the reaction cyclo[CH(CH3)CH2N(CH3)2SiHO]* → SiHN(CH2CH(CH3)(O))(CH3)2* on Ni(111) / harmonic transition-state theory on rev-vdW-DF2 (remark: this method missed its lab check on barriers) / log10 of the forward rate constant in s⁻¹ at 200 °C -1.5 / log10 of the forward rate constant in s⁻¹ at 300 °C 0.9 / log10 of the forward rate constant in s⁻¹ at 400 °C 2.6 / log10 k<sub>b</sub>(300 °C) in s⁻¹, backward reaction 9.6
InGaZnO<sub>4</sub> (amorphous, initially bare) after 2-for-1 substitution of F for O at 3.4 O sites per square nanometer, 1.16 nm² cell / r2SCAN+rVV10 (remark: a rebuilt layer, which a real surface needn't reach; from a provisional projection; one patch of a glass that a learned potential made) / initial mean ICOHP of intact In–O backbonds, surface In later bonded to 1 added F -4.69 eV
the first transition state in the aqueous cleavage of the Si-H bond of SiH(GeH3)(OH)-H (a cluster model of SiGe) by water, 3 further explicit waters, in pure water, associative path; at this point: Si-O forms and 2 H transfers / ωB97M-V/SMD//B3LYP-D4 / Si–H(leaving group) Wiberg bond index 0.86 / IAO-derived charge of the silicon center 1.09 e / IAO charge on the leaving H -0.20 e / WBI(Si–O, forming) 0.50
a-InGaO (In:Ga = 1:2), In atom (bonded to 5 O at 2.01 to 2.26 Å), defect-free, quenched sample 4 / LAK on r2SCAN geometries (remark: such values missed their lab check, which had only other elements; a learned potential made the glass) / C_Q (e²qQ/h) of ¹¹⁵In -278 MHz
MgZnSe<sub>2</sub> (#115), point defect Ni<sub>Mg</sub>, an ordered alloy / HSE (remark: a charge may not be stable; this method missed its lab check) / highest stable charge q 1 e
SrTiO<sub>3</sub> with an amorphous structure, reaction Ti-O + HCl → Ti-Cl + H-O of one molecule with one Ti-O bond, at one 1.83 Å bond picked as typical, with the attacked Ti bonded to 5 O, and the leaving O to 2 Ti and 2 Sr at angles of 90°, 94° and 129° to the bond / r2SCAN+rVV10 (remark: this method missed its lab check on reaction energies; a learned potential made the glass; other bonds change too; the search is unsure in glasses with a metal; the molecule falls apart with no barrier; the attacked bond doesn't fully break) / ΔE<sub>rxn</sub> (vs. free molecule + empty glass, negative = favourable) 0.17 eV
reactant complex of the gas-phase abstraction Co(acac)2 + CH3 → Co(CH3C(O)CHC(CH2)O)(acac) + CH4, quintet; acac: acetylacetonate / PW6B95-D3(BJ)//ωB97X-D3(BJ) (remark: not checked against measurements) / enthalpy relative to the separated reactants at 298 K -6.7 kJ/mol
Si<sub>2</sub>N<sub>2</sub>O (#36), (P<sub>Si</sub>–Al<sub>Si</sub>) defect complex, in its lowest form at each charge / DD-r2SCAN (remark: the supercell may bias an open shell's anisotropy; not checked against measurements) / P<sub>min</sub> (q = +1, E<sub>F</sub> at VBM), lowest principal value of the elastic dipole tensor P<sub>ij</sub> (P > 0 for expansion) -3.2 eV / elastic dipole P<sub>mid</sub> (intermediate eigenvalue, positive for outward expansion of the crystal), charge +1, E<sub>F</sub> = VBM -0.4 eV / highest principal component of the elastic dipole tensor, P<sub>max</sub> (charge state +1, Fermi level at the valence band maximum, positive for expansion of the host) 1.9 eV
adsorbate-free Mo(110), N atom (bonded to O and Co, and to 3 Mo of the surface) of intact adsorbed Co(CO)3(NO), coverage 0.89 per nm² / PBEsol ΔSCF on r2SCAN+rVV10 geometries (remark: its lab check passed, but had no case like this) / N 1s binding energy (referenced to the Fermi level, calibrated to one measured line) 399.21 eV
reaction Ru(CH3)Cp(CO)2* → RuCp(CO)2* + CH3* on Ru(0001) precovered with 10.1 H per nm², 1.59 nm² cell / optB88-vdW//rev-vdW-DF2 (remark: the same calculation in rev-vdW-DF2 missed its lab check on clean surfaces' barriers; the search may have missed a lower arrangement of the layer) / activation energy from the adsorbed reactant 0.54 eV / E<sub>TS</sub> relative to the gas-phase reactant -1.80 eV / transition-state destabilization relative to the clean surface, both energies referenced to the gas (positive = less stable) 0.40 eV
a-InGaO (In:Ga = 1:1), O atom (bonded to 3 In and 1 Ga; 3.36 Å from the defect) at an O vacancy with one H 2.1 Å away (charge -1; as H on metal; the missing O was bonded to 1 In and 2 Ga; the metals nearest to the vacant site are Ga at 1.4 Å, In at 1.7 Å, Ga at 2.5 Å, Ga at 3.4 Å and Ga at 3.4 Å) / LAK on r2SCAN geometries (remark: such values missed their lab check; a learned potential made the glass; the structure isn't a minimum in HSE06; metals trap two of the electrons, and in HSE06 such forms are almost never as stable as charge +1) / oxygen-17 quadrupolar coupling C_Q 1.62 MHz
Ir self-diffusion along the coincidence interface of Ir(111) with bcc Ta(110), matched at 6:5 surface cells, rotated by 19.5°, Ta strained by 0.8% and -1.3% / RPBE (remark: the same calculation in r2SCAN missed its lab check; an idealized interface; metastable, as the host can rebuild around the defect; the defect probably lies lower away from the interface; may depend on the cell's width) / E<sub>m</sub> of the Ir self-interstitial along [-101] 3.75 eV / E<sub>m</sub> of the Ir self-interstitial along [1-21] 3.75 eV
bare W(110), surface W atom (bonded to 10 W, and to C of the adsorbate; level with the adsorbate-free surface's top heavy atom) beside the adsorbed product of the step NMe2* → NMe* + CH3* (earlier: NMe2 is adsorbed alone), coverage 0.88 per nm² / RPBE ΔSCF on r2SCAN+rVV10 geometries (remark: its lab check passed, but had no case like this; the product may have lower forms) / W 4f7/2 binding energy (referenced to the Fermi level, calibrated to one measured line) 31.21 eV / W 4f7/2 CLS relative to the substrate component -0.18 eV
amorphous Zn2SiO4, reaction Zn-O + H2 → Zn-H + H-O of one molecule with one Zn-O bond, at one 3.36 Å bond picked for a low transition state, with the attacked Zn bonded to 3 O, and the leaving O to 1 Si and 2 Zn at angles of 65°, 113° and 139° to the bond / r2SCAN+rVV10 (remark: a learned potential made the glass; other bonds change too; reducing the cations instead may be far more favourable; the attacked bond doesn't fully break; counted from a lower form of the glass) / zero-point vibrational energy correction to the reaction energy (isolated molecule and bare glass as reactants) 0.20 eV
product complex of the gas-phase protolysis Ir(Me-amd)(CO)2 + HCl → IrCl(CO)2 + HMe-amd, singlet; HMe-amd: N,N'-dimethylacetamidine, Me-amd: N,N'-dimethylacetamidinate / PW6B95-D3(BJ)//ωB97X-D3(BJ) (remark: not checked against measurements) / enthalpy relative to the separated reactants at 298 K -124.6 kJ/mol
non-crystalline In–Ga–Zn oxide with [In]:[Ga]:[Zn] = 4:2:3, In atom (bonded to 5 O; 2.95 Å from the defect) at an O vacancy holding one H (charge -1; as H on metal; the missing O was bonded to 1 In, 1 Ga and 2 Zn; nearest metals Ga at 1.7 Å, Zn at 1.9 Å, Zn at 1.9 Å, In at 2.6 Å and Ga at 3.2 Å) / r²SCAN (remark: such values missed their lab check, which had only other elements; a learned potential made the glass; metals trap two of the electrons, and in HSE06 such forms are almost never as stable as charge +1) / C_Q (e²qQ/h) of ¹¹⁵In 205 MHz / η (EFG) 0.20
reaction of HF with Ti(OH)<sub>2</sub>F–OTi(OH)<sub>3</sub> (model compound for TiO<sub>2</sub>) that cleaves the Ti–O linkage in aqueous solution, 3 further explicit waters, etchant at 1 mol/L, a path on which the metal first binds the new group / PBE0-D3(BJ)/SMD//B3LYP-D4 (remark: this method missed its lab check; includes the metal's uptake of water; the metal may hold too few waters; forms with a further bridge, which can be much lower, were left out) / reactant-complex free energy at 25 °C, referenced to the free reactants 2.3 kJ/mol / Gibbs free energy of the first transition state (Ti-F bond formation) relative to the separated reactants at 25 °C 13.0 kJ/mol / free energy at 25 °C of the intermediate with the bond unbroken and a new non-aqua ligand on the metal centre, relative to the isolated reactants -27.4 kJ/mol / Gibbs free energy of TS2 (Ti–O bond cleavage) relative to the separated reactants at 25 °C 22.8 kJ/mol / G(product complex) − G(separated reactants) at 25 °C -7.3 kJ/mol
reaction CoH(tmeda)Cl* → Co(tmeda)Cl* + H* on Co(0001), tmeda: tetramethylethylenediamine / harmonic transition-state theory on optB88-vdW//rev-vdW-DF2 (remark: the same calculation in rev-vdW-DF2 missed its lab check on barriers; only an estimate, as no saddle converged) / log10 of the forward rate constant in s⁻¹ at 200 °C 8.4 / log10 of the forward rate constant in s⁻¹ at 300 °C 9.2 / log10 of the forward rate constant in s⁻¹ at 400 °C 9.8
bare AlN(000-1)-2×2 surface with Al adatoms, neutral As atom on N's site, 1.00 nm² cell / r2SCAN+rVV10 / Bader charge of the As atom (in the top atomic layer (a site that bears an adatom)) -2.17 e / Bader charge of the As atom (in the top atomic layer (a threefold site)) -2.12 e / Bader charge of As in the third atomic layer -2.22 e / q(As), Bader, 5th atomic layer -2.29 e
α-Ga2O3 (R-3c) with Zr on 3.12% of the Ga sites (1.3×10²¹ cm⁻³), periodic array of neutral dopants, at the undoped r2SCAN lattice / r²SCAN (remark: not checked against measurements) / (E<sub>F</sub> − E<sub>CBM</sub>)_SOC − (E<sub>F</sub> − E<sub>CBM</sub>)_noSOC for the rigid-band pristine host with the same number of electrons 0.000 eV
wurtzite GaN alloyed with Be and Zr at 4.17% and 4.17% of the cation sites, respectively, stress-free, one quasi-random Ga44Be2Zr2N48 cell / HSE (remark: not checked against measurements) / piezoelectrically stiffened longitudinal sound velocity along the c axis 7.99 km/s
H_i in the interfacial region of GeO<sub>2</sub> on Ge(110), 1.3 Å into the amorphous GeO2 from interface 2, bonded to 1 O at charge +1, bonded to 1 O at charge -1, Fermi level at the VBM of Ge, against H2 molecules / r²SCAN (remark: one site in one model; its rebonding leaves an atom further out short of a bond; the H stays a proton, with its electrons on the stack's own atoms; not checked against measurements) / E<sub>f</sub> (q = 0) 0.73 eV
TaSi<sub>2</sub> (#180), interstitial C diffusion / RPBE on rescaled r2SCAN geometries (remark: not checked against measurements) / activation energy for migration along [001] neglecting zero-point energy 0.72 eV / diffusion barrier along [001] with r2SCAN zero-point correction 0.68 eV
wurtzite GaN (P63mc), Fe on Ga's site next to S on N's site, charge 0, Cs symmetry, local vibrational mode: the highest of 3, mainly a stretch of Ga-S, in a phonon gap / r²SCAN (remark: its lab check passed, but had no case like this) / harmonic frequency ω 417 cm^-1 / harmonic LVM frequency with the defect's S as S-34 instead of S-32 408 cm^-1
bare Al(111), C atom (bonded to H and 2 C; one of 2 alike) of intact adsorbed CoCp(CO)2, coverage 0.91 per nm² / r2SCAN ΔSCF on r2SCAN+rVV10 geometries (remark: not checked against measurements; partly dissociated, with a bond stretched by over 18%) / core-level C 1s binding-energy shift (relative to C bonded to H, 2 C and Co in gaseous CoCp(CO)2, after adding the adsorbate-free surface's work function) -3.02 eV / initial-state part of the C 1s shift (relative to C bonded to H, 2 C and Co in gaseous CoCp(CO)2, after adding the adsorbate-free surface's work function) -0.96 eV / final-state (screening) part of the C 1s shift (relative to C bonded to H, 2 C and Co in gaseous CoCp(CO)2, after adding the adsorbate-free surface's work function) -2.06 eV
bare (010) facet of the β polymorph of Ga<sub>2</sub>O<sub>3</sub>, ordered monolayer of the alcohol C10H5F17O (R-OH → RO* + H*, R = 1H,1H,2H,2H-perfluorodecyl, H* on a surface anion) / BEEF-vdW on rev-vdW-DF2 geometries (remark: this kind of calculation missed its lab check; at one density or more, includes a rearrangement of the surface) / surface coverage giving the lowest energy per molecule, out of 1.46 and 2.91 1.46 molecules/nm²
MgZn<sub>7</sub>Se<sub>8</sub> (#216), point defect Cu<sub>Mg</sub>, an ordered alloy / HSE (remark: a further charge may be stable; this method missed its lab check) / highest stable charge q 0.00 e / lowest stable net charge -1 e
2H-MoS2 (P63/mmc), F on S's site, net spin 0 μB at charge +1 and 1 μB at charge 0 / DD-r2SCAN / (+/0) CTL above the VBM 0.56 eV / (+/0) CTL below the CBM 0.80 eV
a-GaZnO (Ga:Zn = 5:1), O atom (bonded to 2 Ga and 1 Zn; 3.06 Å from the defect) at interstitial H (charge +1; as a hydroxyl; nearest metals Ga at 2.3 Å, Zn at 2.3 Å, Ga at 2.7 Å, Ga at 3.0 Å and Ga at 3.6 Å) / HSE06 on r2SCAN geometries (remark: such values missed their lab check; a learned potential made the glass) / oxygen-17 quadrupolar coupling C_Q 4.37 MHz
amorphous In-Zn oxide (In:Zn = 1:5), O atom (of those within 4 Å) whose 1s level changes most at an O vacancy (charge 0) / r2SCAN with a full core hole (remark: such values missed their lab check; a learned potential made the glass; some sites may ionize in a larger cell; some sites include a lasting rearrangement of the glass) / site-averaged O K-edge XANES onset energy (24 sites, 0.25 Mb cross-section criterion, 1 eV broadening, energy scale aligned with the measured ZnO peak) 531.57 eV / minimum O K-edge absorption onset over 24 sites (cross-section threshold 0.25 Mb, 1 eV broadening, calibrated to the measured ZnO peak) 530.42 eV / onset energy E<sub>onset</sub> of the O K absorption edge at 0.25 Mb (largest of 24 site values, 1 eV broadening, calibrated against the measured ZnO peak) 532.14 eV / 1σ width of the distribution of O K-edge absorption onset energies over 24 sites 0.44 eV / O K-edge absorption onset averaged over the 9 sites bonded to 1 In and 3 Zn (0.25 Mb threshold, 1 eV broadening, calibrated to the measured ZnO peak) 531.54 eV / O K-edge onset for O bonded to 4 Zn (σ = 0.25 Mb, 1 eV broadening, calibrated to expt. ZnO peak, avg. of 8 sites) 531.78 eV
single Ru_Ti substitution 0.2 Å below the (100) surface of TiN / BEEF-vdW on rescaled rev-vdW-DF2 geometries (remark: the same calculation in rev-vdW-DF2 missed its lab check on pure metals) / Ru_Ti defect formation energy with chemical potentials from solid Ru and solid Ti 4.49 eV / seg. energy (ref. like site at depth 4.2 Å, negative favors this site) -0.62 eV
gaseous Ru(CO)4(CNMe), name: tetracarbonyl(methyl isocyanide)ruthenium / binary-encounter-Bethe (BEB) theory on G0W0 levels//ωB97X-D3(BJ) (remark: not checked against measurements) / peak electron-impact TICS 25.1 Å² / electron energy E<sub>max</sub> at peak ionization cross section 84 eV